First-principles data

* thermal ALD of CoSi2 on Si-terminated CoSi2(111) from Co(iPr-amd)2, then SiCl4, then H2, doses: 10 Pa for 2 s then 100 Pa for 10 s then 100 Pa for 10 s, with 5 s purges, iPr-amd: N,N'-diisopropylacetamidinate: a mean-field microkinetic model on r²SCAN+rVV10//rev-vdW-DF2 (worse than guessing on published processes) (remark: this model missed its lab check; growth from the precursor alone may be false; the precursor already loosens a ligand as it lands; the model has no sink for the precursor's carbon, so any that stays limits growth; the precursor may be bound too weakly, as this method favours another spin; saturation is unsure, as dense layers rebuild the surface; no growth of CoSi2, with solid C favoured; that may be false, as this functional puts deposition too far uphill) net Co growth per cycle (100 °C) 0.00 atoms/nm², net Si growth per cycle (100 °C) 0.00 atoms/nm²
* thermal ALD of CoSi on Co/Si-terminated CoSi(100) from Co(CO)3(NO), then SiH2I2, doses: 10 Pa for 2 s then 100 Pa for 10 s, with 5 s purges: a mean-field microkinetic model on rev-vdW-DF2 (worse than guessing on published processes) (remark: this model missed its lab check; growth from the precursor alone may be false; the model has no sink for the precursor's carbon, so any that stays limits growth; some by-products' volatility is assumed; saturation is unsure, as dense layers rebuild the surface; by-products leave only because the model's crowding weakens their binding; unlimited, CVD-like growth from an endless supply of gas, off the film's composition, with solid SiO2 favoured; the amount may depend on the film's assumed reach) net Co growth per cycle (300 °C) 31 atoms/nm², net Si growth per cycle (300 °C) 62 atoms/nm², net Co growth per cycle (400 °C) 32 atoms/nm², net Si growth per cycle (400 °C) 64 atoms/nm²